At the DFT-r2SCAN level, Ce4Tl2O11 in P21/c, No. 14 shows a ρ of 7.93 g/cm3, an E_compound − E_competing phases of 111 meV atom⁻¹ and a cohesive energy (E_coh) of 5.76 eV atom⁻¹.
At the DFT-r2SCAN level, NaNbO3 in P2/c shows a net magnetization of 0.0 μ_B/atom.
According to DFT-r2SCAN, the (100) surface plane of AlCa3P3 in Pnma, No. 62 has a surface energy of 0.6 J m-2.
Experimentally, Bi2O3 (α, P21/c) has a density of 9.4 g/cm³ (X-ray density). Experimentally, Bi2O3 (β, tetragonal, P-421c) has a band gap of 2.58 eV. According to DFT-HSE06, HP-Bi2O3 has a calculated direct band gap of 2.73 eV, a ρ of 9.48 g/cm3 and an E_compound − E_competing phases of 51 meV atom⁻¹.